perovskite cell of 8 BaTiO₃ units with co-substitution of 1 Ba by Sr and 1 Ti by Hf, one quasirandom cell at its zero-stress lattice parameters, R3m space group, pseudocubic axes ordered a ≤ b ≤ c
functional: r²SCAN+rVV10
remark: this method missed its lab check; the cell is polar, so this may be a frozen ferroelectric's response
soft-mode frequency ω_s in the a direction: 170 cm-1
soft-mode frequency ω_s in the b direction: 170 cm-1
soft phonon frequency for polarization along c: 170 cm-1
soft-mode fraction of the ionic dielectric constant along a: 0.16
ratio of the soft-mode dielectric strength to the ionic permittivity along b: 0.16
fraction of the c-axis ionic permittivity due to the soft mode: 0.16

GaAs, pair made of a sulfur dopant on an arsenic site and a gallium-site vacancy, charge -2, C3v symmetry, local vibrational mode: the only one, 2-fold degenerate
functional: RPBE at r²SCAN's lattice
remark: may lie within the host's longitudinal optical band
harmonic mode frequency ω (64-site supercell, Brillouin zone sampled at one point): 295 cm-1

YCoSi2 (space group Cmcm), averaged over orientations, single crystal with fully diffuse surfaces
functional: r²SCAN + a Boltzmann size-effect model
remark: not checked against measurements; its bulk resistivity comes from a calculation that missed its lab check
ρ_film (5 nm, 295 K): 55.7 μΩ cm
ρ_film (10 nm, 295 K): 45.9 μΩ cm
ρ_film (20 nm, 295 K): 41.0 μΩ cm
ρ_film (50 nm, 295 K): 38.3 μΩ cm

Ru(0001) + 1/4 ML O (hcp hollows, 2×2), band of the Pt-C stretch of CH3 bonded to Pt (one mode per cell) at the reacting site after the step Pt(MeCp)Me3 → Pt(MeCp)Me2* + Me*, slab model with a cell area of 1.0 nm²
functional: DFT (PBEsol)
remark: the product may have lower forms
d_avg of the bonds involved in the stretching mode: 2.076 Å

HfF4(100), ligand transfer F* + SiHCl(CH3)2 → Cl* + SiHF(CH3)2, which hands Cl to a top Hf atom (originally bonded to 6 F), 1.52 nm² cell
functional: r²SCAN+rVV10
remark: this method missed its lab check on barriers; a more strongly bound state lies off this path
overall energy barrier, desorption included (largest energy rise from any state to any later state): 0.90 eV

bare Rh(111) surface, ordered monolayer of the phosphonic acid C4H11O3P (R-PO(OH)2 → RPO3* + H2, R = butyl), coverage 3.22 molecules nm⁻², 1 per surface cell
functional: rev-vdW-DF2
remark: not checked against measurements
grafting energy per molecule from the vapour onto the ungrafted surface (favourable when negative): -1.13 eV
grafting energy per unit area from the vapour onto the ungrafted surface (negative = favourable): -3.7 eV/nm²
surface work function prior to functionalisation: 5.46 eV

HfC (space group Fm-3m), Ge migration by the vacancy mechanism, on C's site, paired with a vacancy of C
functional: r2SCAN meta-GGA
remark: not checked against measurements; activation energies built on it missed their lab check
migration barrier in all three dimensions: 3.60 eV
peak energy of the highest impurity–vacancy exchange step, measured from the most strongly bound impurity–vacancy pair: 3.52 eV

substitutional F at the O site in a-InGaZnO with In:Ga:Zn = 1:3:2, in place of an O atom that was bonded to Ga at 1.86 and 1.89 Å and In at 2.19 Å, Fermi level at the bottom of the conduction band, with 1/2 F₂ and 1/2 O₂ as references
functional: HSE06 hybrid DFT
remark: a learned potential made the glass; not checked against measurements; one site in one model
formation energy in charge state +1: -0.26 eV

an extra Mo atom in amorphous SiO2 of low density, mean over cells' lowest sites
functional: HSE06 on r²SCAN geometries
remark: not checked against measurements; the glass is a bond-switching model
(+2/+1) CTL above the VBM: 3.14 eV
(+1/0) CTL above the VBM: 4.60 eV

interstitial O near the a-HfO₂/a-Al₂O₃ interface, 5.5 Å into amorphous Al₂O₃ from interface 1, bonded to 1 Al + 1 O at charge +1 and to 3 Al at charge -2, E_F at the VBM of amorphous HfO₂, relative to O₂ molecules
functional: HISS
remark: one site in one model; not checked against measurements
defect formation energy in charge state +1: -0.10 eV
defect formation energy in charge state 0: 1.42 eV
defect formation energy in charge state -1: 3.75 eV

a-InGaZnO₄ terminated by OH at an areal density of 6.9 nm⁻², band of the O-H stretch of hydrogen-bonded OH bonded to Ga and In (one mode per cell) at the reacting site before the step O-H* + HfCl4 → O-HfCl3* + HCl, slab model with a cell area of 1.2 nm²
functional: rev-vdW-DF2
remark: not checked against measurements; one small patch, and a learned potential made the glass
integrated IR absorption intensity per cell, polarised along the surface normal: 7.8 km/mol

monoclinic HfO₂, pair made of a lutetium dopant on a hafnium site and a titanium dopant on a hafnium site, most stable geometry for each charge state
functional: HSEsol
remark: not checked against measurements
relaxation volume in charge state -1 with the Fermi level at the valence band maximum: 1.7 Å3
ΔV_rel (q = -1, E_F = E_C): -0.1 Å3
biaxial strain coefficient of the formation energy ((001) plane, tensile strain positive) in charge state -1, Fermi energy at the valence-band maximum: 4 meV/%
strain derivative of the defect formation energy under uniaxial tension along [100], charge state -1, Fermi level at the VBM: -46 meV/%

Al(CH3CH(CH2)CH3)2(Me-amd) adsorbed on Al/Cu-terminated η2-CuAl(001) (axes b < c < a), Me-amd: N,N'-dimethylacetamidinate
functional: detailed balance with unit sticking on rev-vdW-DF2
remark: this method missed its lab check on binding energies; some starts fell apart, so it may be short-lived
log10 k_des(200 °C) in s⁻¹: 1.1
log10 k_des(300 °C) in s⁻¹: 4.8
log10 k_des(400 °C) in s⁻¹: 7.3

F-43m AlSb containing 5.4×10²⁰ cm⁻³ of Sn_Al defects (3.12% of Al sites), regular array of uncharged dopant atoms, r2SCAN+rVV10-optimized cell of the undoped host, spin-orbit effects omitted
functional: TASK on r²SCAN geometries
remark: not checked against measurements
doping-induced shift of the lowest sublevel of the split E_c (minority spin, ↓): -0.328 eV
spectral weight of the lowest level of the split conduction band edge (minority spin): 15 %
doping-induced shift of the second-lowest level of the split conduction band edge (minority spin): 0.016 eV
2nd-lowest E_c sublevel spectral weight (minority spin): 83 %

amorphous Ga-Zn oxide (Ga:Zn = 5:1), O atom (bonded to 3 Ga; 3.31 Å from the defect) at an O vacancy (charge +2; the missing O was bonded to 3 Ga; nearest metals Ga at 1.8 Å, Ga at 2.0 Å, Ga at 2.4 Å, Ga at 3.2 Å and Ga at 3.2 Å)
functional: HSE06 on r²SCAN geometries
remark: such values missed their lab check; a learned potential made the glass
nuclear quadrupole coupling constant C_Q of ¹⁷O: 5.27 MHz

Si0.5Ge0.5(100)-(2×1), with one Cl on each dimer atom, one impact of a neutral 15 eV Ar atom, incident along the normal, on a line that passes 0.53 Å from Cl 2.0 Å above the top and 1.22 Å from Ge at the top, slab at 0 K, at the moment of the greatest force on the projectile
functional: PBEsol on r²SCAN geometries
remark: not checked against measurements; one trajectory, not a mean
potential energy relative to the slab at rest and the projectile at infinity: 7.05 eV